{"formula": "sapphire (Al₂O₃)", "case": "nitrogen-silicon pair (N_O–Si_Al), charge -1, spin 1/2, about C1 symmetry, nucleus: O with 3 Al at 1.77 to 1.89 Å, 2.49 Å from the atom with the most spin", "xc": "DD-PBE0 on HSE06 geometries", "remark": "this charge is never the stable one", "¹⁷O Fermi contact term [MHz]": -102, "anisotropic part b of the ¹⁷O hyperfine interaction (A∥ = a_iso + 2b) [MHz]": -12.8, "¹⁷O quadrupole coupling constant [MHz]": 3.09, "integrated spin magnetization in the atom's Voronoi volume [electrons]": 0.099}
{"formula": "metathesis reaction SiCl(CH₃)₃ + GeH₄ → SiHCl(CH₃)₂ + GeH₃CH₃ in the gas phase", "xc": "ωB97X-D3(BJ)", "length of the first reactant's silicon–carbon bond undergoing reaction [angstrom]": 1.86, "MBO(Si–C) for the reacting bond in the first reactant": 1.15, "first reactant's Hirshfeld charge on silicon [e]": 0.39, "r(Ge-H) for the reacting bond of reactant 2 [angstrom]": 1.53, "second-reactant Mayer bond order for the Ge–H bond that undergoes reaction": 0.96, "Hirshfeld partial charge on the Ge atom of the second reactant [e]": 0.24}
{"formula": "bare Mo(110)", "case": "C atom (in C5H5Co; bonded to H, 2 C and Co; one of 5 alike) of the adsorbed product of the step CoCp2 → Co(C5H5)* + C5H5*, coverage 0.89 per nm²", "xc": "PBEsol ΔSCF on r²SCAN+rVV10 geometries", "remark": "its lab check passed, but had no case like this; the product may have lower forms", "C 1s binding energy (referenced to the Fermi level, calibrated to one measured line) [eV]": 284.61}
{"formula": "amorphous In-Ga-Zn oxide (In:Ga:Zn = 3:1:1)", "case": "O atom (bonded to 4 In; 3.16 Å from the defect) at interstitial H (charge -1; as H on metal; nearest metals Zn at 1.9 Å, In at 1.9 Å, In at 2.1 Å, In at 3.1 Å and In at 3.2 Å)", "xc": "LAK on r²SCAN geometries", "remark": "such values missed their lab check; a learned potential made the glass; usually not the lowest form at this charge; includes a lasting rearrangement of the glass", "NQCC C_Q for ¹⁷O [MHz]": 3.56}